DFT results

Within AM05, ordered Ge0.5Si0.5O2 (No. 216) is found to have a bulk modulus of 122 GPa.